Computed values

compound, system, functional, remark, VBM depth below vacuum [eV]
BiCl3, two-dimensional structure, rSCAN, -, 8.0
Sn3S5Se, two-dimensional structure, PBE, doubtful, 6.3
SnHfS4, two-dimensional structure, AM05, -, 6.5
TiCdCl6, two-dimensional structure, HSE06, -, 8.7
In6TeS5, "sheet, -0.75% uniaxial strain along a shortest lattice vector", r²SCAN+rVV10, doubtful, 6.6
Ti2S3Se, "sheet, +2% uniaxial strain along a shortest lattice vector", revPBE, -, 6.2
In2SeS, two-dimensional structure, PBEsol, doubtful, 6.3
SnS2, "two-dimensional structure, biaxial in-plane strain ε = +4.5%", LDA, -, 7.1
As2Te3, "two-dimensional structure, biaxial in-plane strain ε = +1.2%", WC, -, 4.7
Al2MgS4, two-dimensional structure, SCAN, -, 5.6
MoWTe4, two-dimensional structure, PBEsol, -, 4.8
PtSe2, two-dimensional structure, PBE+SOC, -, 5.5
GaIn4AlS6, "two-dimensional structure, in the AlIn4GaSe6 lattice", HSE06@PBE, doubtful, 6.5
Hf3Se5Te, two-dimensional structure, PBE, -, 5.1
Ge2SSe, two-dimensional structure, rev-vdW-DF2, -, 4.5
Bi2Te3, two-dimensional structure, r²SCAN+D3(BJ), -, 5.6
Ga4Te2SeS, "two-dimensional structure, uniaxially strained by +1% along a shortest lattice vector", PBEsol, doubtful, 5.6
As2Se3, sheet, PBE, -, 5.2
SnP2S6, two-dimensional structure, PBE+D3, -, 6.3
InSe, sheet, r2SCAN, -, 6.2
P, "two-dimensional structure, uniaxially strained by +1.6% along a shortest lattice vector", RPBE, -, 5.0
In6Se5S, "two-dimensional structure, uniaxially strained by -1% along a shortest lattice vector", r²SCAN+D3(BJ), -, 6.3
Bi2PbSe4, "two-dimensional structure, in-plane uniaxial ε = +2%, ⊥ shortest lattice translation", SCAN, -, 6.1
ZnMgPI, "two-dimensional structure, in-plane uniaxial ε = +3%, ⊥ shortest lattice translation, other dimensions kept constant", PW91, doubtful, 3.2